Simulation summary

## amorphous InGaZnO4, O atom (bonded to 3 In and 1 Ga; 3.61 Å from the defect) at an O vacancy holding one H (charge +1; as H on metal; the missing O was bonded to 1 In and 3 Zn; nearest metals Zn at 1.9 Å, Zn at 2.0 Å, In at 2.0 Å, Zn at 2.8 Å and Zn at 3.3 Å)
DFT (r2SCAN) results
remark: such values missed their lab check; a learned potential made the glass; includes a lasting rearrangement of the glass
NQCC C_Q for ¹⁷O: -1.60 MHz
electric-field-gradient (EFG) asymmetry η: 0.04